Calculated properties

Mn2Fe2PdNi3 in P4/mmm, (110) surface, 9.3 Å film | r2SCAN meta-GGA | net magnetic moment μ: 2.1 μ_B/atom
Hf2AlSi2 in Immm, (100) surface, 9.6 Å film | DFT (PBEsol) | surface energy σ: 1.9 J/m^2